Simulation summary

According to PBEsol on r2SCAN geometries, Sb at an interstitial site in hafnium mononitride (HfN) in Fm-3m, cubic (remark: not checked against measurements; it pushes an atom of N off its site) has a solution energy (against bulk Sb) of 12.94 eV. According to RPBE on r2SCAN geometries, Pd at an interstitial site in dititanium nitride (Ti₂N) in P4₂/mnm, tetragonal (remark: not checked against measurements) has a solution energy (against bulk Pd) of 3.68 eV. At the PBEsol on r2SCAN geometries level, Mg on Mo's site in MoN in Pnma (rich limits set by the pure elements or spontaneous vacancies, ignoring other compounds) (remark: not checked against measurements; the perfect host can distort, which makes this less sure) shows a solution energy (Mo-rich, Mg from bulk Mg) of -0.54 eV and a solution energy (N-rich, Mg from bulk Mg) of -1.61 eV. According to HSE06 on r2SCAN geometries, an added rhodium atom in amorphous SiO₂ with OH/Si = 1/6 (charge +3, Fermi level at mid-gap, mean over cells' lowest sites) (remark: not checked against measurements; the glass is a bond-switching model) has a solution energy (against a free Rh atom) of 4.08 eV. At the PBEsol on r2SCAN geometries level, a substitutional Zn impurity at the B site in tantalum diboride (TaB₂) in P6/mmm, hexagonal (remark: not checked against measurements) shows a solution energy (against bulk Zn and bulk B) of 2.74 eV. At the optB86b-vdW on r2SCAN geometries level, a substitutional Re impurity at the Si site in nickel disilicide (NiSi₂) in Fm-3m, cubic (remark: not checked against measurements) shows a solution energy (against bulk Re and bulk Si) of 1.40 eV. At the PBEsol on r2SCAN geometries level, an extra Rh atom in borophosphosilicate glass with three B and two P to 14 Si (charge +1, Fermi level at mid-gap, mean over cells' lowest sites) (remark: not checked against measurements; the glass is a bond-switching model) shows a solution energy (against bulk Rh) of 4.17 eV and a solution energy (against a free Rh atom) of -2.51 eV. According to PBEsol on r2SCAN geometries, Fe on Pt's site in PtAl2 in Fm-3m (remark: not checked against measurements) has a solution energy (against bulk Fe and bulk Pt) of 2.59 eV. At the r2SCAN level, zinc interstitial in amorphous GeO₂ (charge 0, mean over cells' lowest sites) (remark: not checked against measurements; a learned potential made the glass) shows a solution energy (against bulk Zn) of -0.47 eV and a solution energy (against a free Zn atom) of -1.95 eV. At the optB86b-vdW on r2SCAN geometries level, a substitutional Na impurity at the Hf site in hafnium diboride (HfB₂) in P6/mmm, hexagonal (rich limits set by the pure elements or spontaneous vacancies, ignoring other compounds) (remark: not checked against measurements; may not be converged with the cell's size) shows a solution energy (Hf-rich, Na from bulk Na) of 3.96 eV and a solution energy (B-rich, Na from bulk Na) of 0.84 eV. According to DD-PBE0 on r2SCAN geometries, gold interstitial in amorphous SiO₂ (charge +1, Fermi level at mid-gap, mean over cells' lowest sites) (remark: not checked against measurements; a learned potential made the glass) has a solution energy (against a free Au atom) of -0.57 eV. According to r2SCAN+rVV10 on rescaled r2SCAN geometries, I trapped at a vacancy of Ti in TiAlN2 in I41/amd (I next to 6 N and 3 Ti, one Al atom moved from its own site to a site of Ti, including the vacancy's formation, I taken from HI with release of H2, removed Ti referred to the pure element) (remark: not checked against measurements) has a solution energy (without zero-point energy) of 12.54 eV and a solution energy (with zero-point energy from r2SCAN) of 12.57 eV. According to r2SCAN, an extra Rh atom in amorphous Si4O5N2 (charge +2, Fermi level at mid-gap, mean over cells' lowest sites) (remark: not checked against measurements; a learned potential made the glass) has a solution energy (against bulk Rh) of 5.17 eV and a solution energy (against a free Rh atom) of -0.23 eV. According to RPBE on r2SCAN geometries, an extra Hf atom in amorphous Ti42Si8N50 (relaxed from the largest voids, mean over sites) (remark: not checked against measurements; a learned potential made the glass; the glass settled further at some sites) has a solution energy (against bulk Hf) of -1.09 eV. According to r2SCAN, Mo on Si's site in RhSi in Pnma (rich limits set by the pure elements or spontaneous vacancies, ignoring other compounds) (remark: not checked against measurements) has a solution energy (Rh-rich, Mo from bulk Mo) of 1.90 eV and a solution energy (Si-rich, Mo from bulk Mo) of 3.59 eV. At the RPBE on r2SCAN geometries level, a substitutional Nb impurity at the Si site in trimolybdenum silicide (Mo₃Si) in Pm-3n, cubic (rich limits set by the pure elements or spontaneous vacancies, ignoring other compounds) (remark: not checked against measurements) shows a solution energy (Mo-rich, Nb from bulk Nb) of 0.86 eV and a solution energy (Si-rich, Nb from bulk Nb) of 2.08 eV.